Calculated properties

Calculations on a Zn atom (bonded to 5 O; 2.78 Å from the defect) at interstitial H (charge -1; as a hydroxyl; nearest metals Ga at 2.3 Å, Ga at 2.5 Å, Zn at 2.8 Å, In at 2.9 Å and In at 3.0 Å) in amorphous InGaZnO4 with LAK on r2SCAN geometries (remark: such values missed their lab check; a learned potential made the glass; it may ionize in a larger cell; metals trap two of the electrons, and in HSE06 such forms are almost never as stable as charge +1; includes a lasting rearrangement of the glass) yield a nuclear quadrupole coupling constant C_Q of ⁶⁷Zn of -28.5 MHz. With DFT-r2SCAN, we obtain for a Zn atom (bonded to 4 O; 3.34 Å from the defect) at interstitial H (charge -1; as a hydroxyl; nearest metals Ga at 2.3 Å, In at 2.5 Å, Ga at 2.6 Å, In at 2.8 Å and Ga at 2.9 Å) in amorphous mixed oxide of indium, gallium and zinc in the atomic proportions 1:2:1 (remark: such values missed their lab check; a learned potential made the glass; it may ionize in a larger cell; metals trap two of the electrons, and in HSE06 such forms are almost never as stable as charge +1; includes a lasting rearrangement of the glass) a nuclear quadrupole coupling constant C_Q of ⁶⁷Zn of 19.9 MHz and an electric field gradient asymmetry parameter of 0.55.